Q: What does PBEsol give for orthorhombic W2MoO9 (No. 65) (under biaxial strain of +3% in the (001) plane)?
A: The strain energy Es is 35.47 meV atom⁻¹ and the average of the two in-plane principal stresses (tension taken as positive) is 12.25 GPa.

Task: estimate the MEAM (force field) result for tetragonal Fe3Co2Mn (No. 123) (-3% biaxial strain in (001), no Poisson relaxation).
Answer: strain energy Es 28.95 meV atom⁻¹ and average of the two in-plane principal stresses (tension taken as positive) -14.12 GPa

Q: What does PBEsol give for trigonal MgZn2O3 (No. 156) (under biaxial strain of +3% in the (10-10) plane)?
A: The strain energy Es is 11.71 meV atom⁻¹ and the average of the two in-plane principal stresses (tension taken as positive) is 5.403 GPa.

Q: What does LDA give for trigonal ordered Si0.5Ge0.5 (No. 164) (-4.5% axial strain in the [0001] direction)?
A: The strain energy Es is 25.24 meV atom⁻¹ and the longitudinal stress in uniaxial tension (+) or compression (−) is -8.787 GPa.

Q: What does PET-OMAD-S+D3(BJ) (machine-learned potential) give for orthorhombic Pb2ScNbO6 (No. 38) (+1.5% axial strain in the [100] direction)?
A: The strain energy Es is 1.770 meV atom⁻¹ and the longitudinal stress in uniaxial tension (+) or compression (−) is 2.784 GPa.

Q: What does LDA give for MgCd3S4 (Amm2) (-4.5% uniaxial strain along [001], other dimensions held)?
A: The strain energy Es is 12.57 meV atom⁻¹ and the longitudinal stress in uniaxial tension (+) or compression (−) is -3.907 GPa.

Task: estimate the PW91 result for zinc-blende BP (F-43m) (+1.6% biaxial strain in the (001) plane).
Answer: strain energy Es 6.382 meV atom⁻¹ and average of the two in-plane principal stresses (tension taken as positive) 5.794 GPa

Q: What does PET-OMAD-S (machine-learned potential) give for rhombohedral ScZnInO4 (No. 160) (sheared by +4.5% between the [0001] and [1-100] axes)?
A: The strain energy Es is 4.036 meV atom⁻¹ and the stress in shear is 2.276 GPa.

Task: estimate the LDA result for monoclinic ordered GeS0.5Te0.5 (No. 8) (under biaxial strain of -0.75% in the (100) plane).
Answer: strain energy Es 0.934 meV atom⁻¹ and average of the two in-plane principal stresses (tension taken as positive) -0.845 GPa

Q: What does EAM (force field) give for orthorhombic CoNi2Cu3 (No. 47) (-3% axial strain in the [010] direction)?
A: The strain energy Es is 3.301 meV atom⁻¹ and the longitudinal stress in uniaxial tension (+) or compression (−) is -2.953 GPa.

Task: estimate the PET-OMat-S (machine-learned potential) result for Sr2ZrHfO6 (I4/m) (+3% biaxial strain in the (110) plane, other dimensions held).
Answer: strain energy Es 28.30 meV atom⁻¹ and average of the two in-plane principal stresses (tension taken as positive) 9.976 GPa

Q: What does PBEsol give for hexagonal ordered Ge1.5Si1.5N4 (No. 174) (+1% axial strain along [0001] at fixed cross-section)?
A: The strain energy Es is 1.609 meV atom⁻¹ and the longitudinal stress in uniaxial tension (+) or compression (−) is 4.543 GPa.